We ran DFT-r2SCAN on AuGe₃La₄ in #25 (remark: the magnetic order is undecided) and found that its net magnetization is 0.07 μB per atom.
We ran DFT-HSE06 on Zn8In8SbP7S8 in P1 and found that its net magnetization is 0.00 μB per atom.